r²SCAN0 predicts that tetragonal BaSrTiSnO$_{6}$ (I$\bar{4}$) (remark: doubtful: it includes the strain energy of another functional's geometry) has an energy of mixing from Sr2TiSnO6 and Ba2TiSnO6 in the I4/m structure of 11.01 meV/atom.